Simulation summary

formula & system & theory & remark & result \\
\hline
breakdown of Al(CH3)3* into Al(CH3)2* and CH3* on an Mo(321) surface carrying a preadsorbed Br layer of 6.3 atoms per nm² & A = 1.11 nm² & harmonic transition-state theory on r²SCAN+rVV10//rev-vdW-DF2 & the same calculation in rev-vdW-DF2 missed its lab check on clean surfaces' barriers; an adsorbed state may be short-lived; may be too fast, as any rise to the separated fragments isn't counted & log10(k1/s⁻¹), forward step, T = 200 °C 10.8; log10(k1/s⁻¹), forward step, T = 300 °C 11.2; log10(k1/s⁻¹), forward step, T = 400 °C 11.5 \\
elementary step CHCHCCHCH* + * → CHCHCCHC* + H* on Rh(100) & - & harmonic transition-state theory on r²SCAN+rVV10//rev-vdW-DF2 & the same calculation in rev-vdW-DF2 missed its lab check on barriers & log10(k1/s⁻¹), forward step, T = 200 °C 4.2; log10(k1/s⁻¹), forward step, T = 300 °C 5.8; log10(k1/s⁻¹), forward step, T = 400 °C 6.9; log10 of the reverse rate coefficient in s⁻¹ per surface site at 300 °C, for unit coverages of the reacting species 6.9 \\
breakdown of CH2C(O)CC(CH)O* into CH2C(O)CCO* and CH* on an Ir(211) surface carrying a preadsorbed O layer of 3.7 atoms per nm² & A = 1.09 nm² & harmonic transition-state theory on optB88-vdW//rev-vdW-DF2 & the same calculation in rev-vdW-DF2 missed its lab check on clean surfaces' barriers & log10(k1/s⁻¹), forward step, T = 200 °C 0.3; log10(k1/s⁻¹), forward step, T = 300 °C 2.9; log10(k1/s⁻¹), forward step, T = 400 °C 4.6; log10 of the reverse rate coefficient in s⁻¹ per surface site at 300 °C, for unit coverages of the reacting species 1.1 \\
reaction cyclo[CH(Si)CHCHCHCH]* → (Cp)* + Si* on Si-terminated Mo5Si3(110) & - & harmonic transition-state theory on optB88-vdW//rev-vdW-DF2 & the same calculation in rev-vdW-DF2 missed its lab check on barriers & log10(k1/s⁻¹), forward step, T = 200 °C 3.3; log10(k1/s⁻¹), forward step, T = 300 °C 5.1; log10(k1/s⁻¹), forward step, T = 400 °C 6.3; log10 of the reverse rate coefficient in s⁻¹ per surface site at 300 °C, for unit coverages of the reacting species 9.1 \\
dissociation of adsorbed SiH3Cl into adsorbed SiH3 and adsorbed Cl on the Si-terminated (011) surface of IrSi (b < a < c setting) precovered with 5.1 F per nm² & A = 1.57 nm² & harmonic transition-state theory on optB88-vdW//rev-vdW-DF2 & the same calculation in rev-vdW-DF2 missed its lab check on clean surfaces' barriers; it may split as it lands & log10(k1/s⁻¹), forward step, T = 200 °C -7.0; log10(k1/s⁻¹), forward step, T = 300 °C -3.7; log10(k1/s⁻¹), forward step, T = 400 °C -1.3 \\
surface reaction Co(CH2CHCH2)(CO)3(a) → Co(CH2CHCH)(CO)3(a) + H(a) on the Si termination of CoSi2(111) in the presence of 16.1 preadsorbed Si atoms per nm² & A = 1.49 nm² & harmonic transition-state theory on optB88-vdW//rev-vdW-DF2 & the same calculation in rev-vdW-DF2 missed its lab check on clean surfaces' barriers; the barrier may be too low, as DFT didn't follow the whole path; may be too fast, as any rise to the separated fragments isn't counted & log10(k1/s⁻¹), forward step, T = 200 °C 7.2; log10(k1/s⁻¹), forward step, T = 300 °C 8.3; log10(k1/s⁻¹), forward step, T = 400 °C 9.0; common logarithm of the reaction probability per molecule striking the surface from the gas at 300 °C -1.2 \\
reaction Ru(C2H5)Cp(CO)2* → Ru(C2H5)Cp(CO)* + CO* on Ru(0001) precovered with 7.5 CO per nm² & A = 1.59 nm² & harmonic transition-state theory on optB88-vdW//rev-vdW-DF2 & the same calculation in rev-vdW-DF2 missed its lab check on clean surfaces' barriers; may be too fast, as any rise to the separated fragments isn't counted & log10(k1/s⁻¹), forward step, T = 200 °C 9.2; log10(k1/s⁻¹), forward step, T = 300 °C 9.9; log10(k1/s⁻¹), forward step, T = 400 °C 10.4; log10 of the reactive uptake coefficient at 300 °C, excluding site blocking by the layer 0.0 \\
Ni(CH2CHCH2)2* → Ni(CH2CHCH2)(CH2CHCH)* + H* on NiSi2(111), Si-terminated, 2.6 N(CH3)2 nm⁻² precoverage & A = 1.15 nm² & harmonic transition-state theory on rev-vdW-DF2 & this method missed its lab check on clean surfaces' barriers; may be too fast, as any rise to the separated fragments isn't counted & log10(k1/s⁻¹), forward step, T = 200 °C 0.9; log10(k1/s⁻¹), forward step, T = 300 °C 3.0; log10(k1/s⁻¹), forward step, T = 400 °C 4.5; log10 of the reactive uptake coefficient at 300 °C, excluding site blocking by the layer 0.0 \\